First-principles data

HISS run on C-on-O substitutional defect near the amorphous HfO2/amorphous In3GaZn2O8 heterointerface, 2.5 Å into the amorphous In3GaZn2O8 from interface 1 (remark: one site in one model; one charge is only metastable; the glass itself may hold the carrier; includes a wider rearrangement of the stack; its depth differs with its charge; the same calculation in HSE06 missed its lab check) finished: thermodynamic transition level ε(+4/+3) relative to the valence band maximum of amorphous In3GaZn2O8 = 3.79 eV, thermodynamic transition level ε(+2/-2) relative to the valence band maximum of amorphous In3GaZn2O8 = 3.51 eV
HSE run on N-on-O substitutional defect near the amorphous Al2O3/amorphous In3GaZn2O8 heterointerface, 2.4 Å into the amorphous In3GaZn2O8 from interface 1, at a site bonded to 2 Ga + 1 Zn (remark: one site in one model; a metastable level; the glass itself may hold the carrier; includes a wider rearrangement of the stack; not converged with the cell's size; its depth differs with its charge; this method missed its lab check) finished: thermodynamic transition level ε(+5/+4) relative to the valence band maximum of amorphous In3GaZn2O8 = 2.03 eV, CTL (+5/+4) depth below the a-In3GaZn2O8 CBM = 0.23 eV, thermodynamic transition level ε(+5/+4) relative to the valence band maximum of amorphous Al2O3 = 1.88 eV, CTL (+5/+4) depth below the a-Al2O3 CBM = 3.56 eV